DFT results

Calculations on Si substituting for Cu at the (101)[010] symmetric tilt grain boundary in θ-CuAl$_2$ (solute concentration per unit boundary area: 4.34 nm⁻²) with r²SCAN + Landauer transport (remark: this method missed its lab check on pure metals' clean boundaries; a lower structure of the clean boundary exists; the solute hardly binds there; the solute's site lies off the boundary plane; may not be converged) yield a ΔRA relative to the clean boundary of 0.203 fΩ m², a RA product of 0.871 fΩ m², a mean electron reflection probability of 46.0 % and an areal Landauer conductance of 0.5275 ×10¹⁵ S/m².
With PBEsol + SOC + Landauer transport, we obtain for Ti in fcc Ir (at the Σ3 (111)[1$\bar{1}$0] coherent twin STGB) (substitutional solute on the Ir site, 5.21 atoms nm⁻²) (remark: the same calculation in r2SCAN missed its lab check on pure metals' clean boundaries; may not be converged) a ΔRA relative to the clean boundary of 0.272 fΩ m², a RA product of 0.410 fΩ m², a mean electron reflection probability of 42.7 % and an areal Landauer conductance of 1.042 ×10¹⁵ S/m².